Simulation summary

reaction Ru(dmbd)* → Ru* + dmbd* on Ru(10-15), dmbd: 2,3-dimethylbutadiene
functional: rev-vdW-DF2
remark: this method missed its lab check
energy barrier for the surface reaction from the adsorbed initial state: 0.39 eV

MoO2Br2* → MoO2Br* + Br* on Mo(110) with 5.3 × 10¹⁴ Br atoms/cm² present beforehand, 1.12 nm² cell
functional: rev-vdW-DF2
remark: this method missed its lab check on clean surfaces' barriers; the layer rearranges into a higher form than its reference, and a lower one may exist; the barrier may be too high, as the path starts above the reactants' lowest state
energy barrier for the surface reaction from the adsorbed initial state: 0.46 eV